First-principles data

At the DFT-LDA level, a two-dimensional (2D) nanosheet of NiGaS₂BrCl (remark: doubtful: it includes the strain energy of another functional's geometry) shows an E_form of -0.7 eV atom⁻¹.
According to r²SCAN, HfVO₄ (Pmc2₁) (remark: doubtful: it includes the strain energy of another functional's geometry) has an E_form of -3.1 eV atom⁻¹.